Within hybrid DFT (HSE06), Al3In2BN6 (P3m1) is found to have a calculated lowest direct band-gap energy E_dir of 1.087 eV.